ordered Sc0.8In0.2N (Immm) / vdW-DF2 / V/N: 12 A^3/atom
CsSr2O6I (R-3) / PBEsol+D3(BJ) / mh* (harmonic average over directions): 2.771 m0 / modulus of rigidity (Hill average): 25.07 GPa / polycrystalline Young's modulus (Hill): 65.95 GPa / elastic stiffness coefficient c11: 119.3 GPa / elastic stiffness coefficient c12: 59.47 GPa
La2PdIrIn4 (Amm2) / BEEF-vdW / ΔHf: -0.6 eV atom⁻¹
CaCu2In (Fm-3m) / DFT-PBEsol (remark: without LO-TO splitting) / highest optical phonon frequency at Γ: 232 1/cm
LaNi2Si (Pmmn) / PET-OMat-S (machine-learned potential) / ΔHf: -0.7 eV atom⁻¹
HfTiGe2O8 (Cmmm) / DFT-PBEsol (remark: without LO-TO splitting) / highest optical phonon frequency at Γ: 802 1/cm
lanthanum fluoroselenide (LaSeF) (P-6m2) / DFT (LDA) (remark: without LO-TO splitting) / highest optical phonon frequency at Γ: 327 1/cm
Sr2BeSb2 (Cmc21) / rMS-RPBEl / V/N: 33 A^3/atom